SSeV (P3m1), two-dimensional (2D) nanosheet, 4 monolayers / DFT-PBEsol (remark: doubtful) / work function Φ: 4.97 eV
B20 osmium monosilicide, (001) slab, 4.7 Å thick film / DFT-PBEsol / work function Φ: 5.11 eV